First-principles data

According to r²SCAN, the (32-51) twin boundary in WC-type WC (remark: a lower structure may exist) has a minimum C-C distance of 2.59 Å, a minimum C–W separation of 1.99 Å and a minimum W-W distance of 2.68 Å. At the rev-vdW-DF2 level, 3C-carborundum in F-43m shows a minimum C-C distance of 3.091 Å, a d_min(C-Si) of 1.893 Å and a minimum Si-Si distance of 3.091 Å. According to r²SCAN, the Σ59 (553)[1-10] symmetric tilt grain boundary in rock-salt TaC has a minimum C-C distance of 1.46 Å, a minimum C–Ta separation of 2.09 Å and a minimum Ta-Ta distance of 2.63 Å. At the r²SCAN level, the Σ11 (113)[1-10] symmetric tilt grain boundary in diamond-cubic C shows a shortest C-C distance of 1.51 Å.